Simulation summary

At the r2SCAN+D3(BJ) level, WMoSe4 [Cm] shows a cell volume per atom of 21 Å3/atom.
According to PET-OMat-S (machine-learned potential), Ga2AlAs3 [P3m1] has a cell volume per atom of 24 Å3/atom.
According to PBE, BaSeS [Cc] has a cell volume per atom of 32 Å3/atom.
At the PBE level, Rb2NaCoF6 [Fm-3m] shows a cell volume per atom of 16 Å3/atom.